Computed values

1T-hafnium disulfide, Ru-for-Hf substitution; r2SCAN+rVV10; shortest Ru–S bond length, q = +1: 2.39 Å; off-center distance of the Ru dopant, charge state +1: 0.08 Å; shortest Ru–S bond length, q = 0: 2.38 Å; off-center distance of the Ru dopant, charge state 0: 0.06 Å; shortest Ru–S bond length, q = -1: 2.45 Å; off-center distance of the Ru dopant, charge state -1: 0.02 Å
Ru_Mo–V_S complex in free-standing monolayer 2H-MoS2; HSE06 (remark: such sites, shapes and spins missed their lab check); nearest-neighbor Ru–S distance in charge state -1: 2.29 Å; Ru Bader charge, charge state -1: 0.43 e
zinc-blende CdS (F-43m), Ru on Cd's site; HSE06; shortest Ru–S bond length, q = +2: 2.24 Å; off-center distance of the Ru dopant, charge state +2: 0.03 Å; shortest Ru–S bond length, q = 0: 2.47 Å; off-center distance of the Ru dopant, charge state 0: 0.02 Å